PBEsol ΔSCF on r²SCAN+rVV10 geometries predicts that an O atom (bonded to C, and to 3 La of the surface) of intact adsorbed Mo(CO)6 on bare hexagonal La2O3(0001) (coverage 0.83 per nm²) (remark: its lab check passed, but had no case like this; a bond of the surface opens; a little less sure, as it converged slowly) has a core-level O 1s binding energy (from the vacuum level of the adsorbate-free surface, calibrated to one measured line) of 535.71 eV.

PBEsol ΔSCF on r²SCAN geometries gives an O atom (bonded to 2 Al at 1.72 to 1.74 Å and 1 La at 2.36 Å; bonded to the added La; 2.8 Å into the amorphous Al2O3 from the electrode's outer plane) at La on Ta's site (0.8 Å outside the electrode's outer plane) in a stack of TaN(001)/a-Al<sub>2</sub>O<sub>3</sub>/TaN(001) stack with 4.8 extra O atoms per nm² (remark: atoms' shifts narrowly missed their lab check; one small model of the interface; the stack has a lower, rebuilt form; includes a wider rearrangement of the stack; atoms move off their sites; the oxide's binding energies are probably too high) a core-level O 1s binding energy (from the Fermi level, calibrated to one measured line) of 531.36 eV.

PBEsol ΔSCF on r²SCAN+rVV10 geometries predicts that an O atom (in HO2; bonded to H and O) of reacted O2 (turned into HO2 (with H from the slab, on C)) on C-face 4H-SiC(000-1) with 1 ML of H in on-top sites (coverage 1.02 per nm²) (remark: other products may be lower; less sure, as electrons probably drifted into a level that the hole pulls down) has a core-level O 1s binding energy (from the vacuum level of the adsorbate-free surface, calibrated to one measured line) of 536.03 eV.

PBEsol ΔSCF on r²SCAN geometries predicts that an O atom (bonded to 1 Ti at 1.95 Å and 2 Zr at 1.99 to 2.49 Å; 2.8 Å from the defect's centre; 2.0 Å into the monoclinic ZrO2(010) from the electrode's outer plane) at F on N's site (in the electrode's outer plane) in a stack of O-enriched TiN(001)/monoclinic ZrO<sub>2</sub>(010)/TiN(001) heterostructure (O excess of 5.5 nm⁻²) (remark: atoms' shifts narrowly missed their lab check; one small model of the interface; the oxide's binding energies are probably too high) has a core-level O 1s binding energy (from the Fermi level, calibrated to one measured line) of 529.79 eV.